Simulation summary

SbAlSe2Te in R3m / r²SCAN / hole mass (harmonic mean over directions): 0.291 m_e